First-principles data

cubic Ir (space group #225), free-standing (111) slab, 1.78 nm thick,, 8 atomic layers thick, top surface covered by an ordered nitrogen overlayer at 7.8 atoms nm⁻², T = 300 K, current ∥ [1-21]; RPBE on rescaled r2SCAN geometries (remark: not checked against measurements); ballistic Landauer conductance per unit width at μ − EF = -0.2 eV: 34.1 G₀/nm; ballistic Landauer conductance per unit width at μ − EF = -0.1 eV: 34.2 G₀/nm; ballistic Landauer conductance per unit width at μ − EF = +0.1 eV: 33.7 G₀/nm; ballistic Landauer conductance per unit width at μ − EF = +0.2 eV: 33.8 G₀/nm